tetragonal P42/nmc Hf$_{0.25}$Zr$_{0.75}$O$_{2}$ with Ti substituting 6.25% of the cations, stress-free, Zr$_{23}$Hf$_{7}$Ti$_{2}$O$_{64}$ SQS supercell, one configuration by r2SCAN+rVV10 (remark: the cell is held, and may deform if free) -> effective polar phonon frequency 193 cm^-1